bare InP(110), reaction SiH4(g) → SiH3* + H* (dissociative adsorption; SiH3 goes to the P atom and H to the In atom) at two top atoms that surface each other across a trough (bare In and bare P), calculated in a cell of 1.47 square nanometers | r²SCAN+rVV10 (remark: charges from the smooth valence density) | Bader charge of the reacting In atom at the transition state: 0.94 e | Bader charge of the reacting P atom at the transition state: -1.10 e | Bader charge of the reacting Si atom at the transition state: 2.43 e | Bader charge of the reacting H atom at the transition state: -0.43 e
In2O3(111) (bixbyite, Ia-3, fluorinated surface, 3.4 F/nm²), ligand transfer F* + SiCl4 → Cl* + SiFCl3, which hands Cl to a top In atom (originally bonded to 3 O and 3 F), simulation cell with a 1.78 nm² cross-section parallel to the surface | r²SCAN+rVV10 | Bader charge of the reacting In atom at the transition state: 2.00 e | Bader charge of the reacting F atom at the transition state: -0.89 e | Bader charge of the reacting Si atom at the transition state: 3.05 e | Bader charge of the reacting Cl atom at the transition state: -0.66 e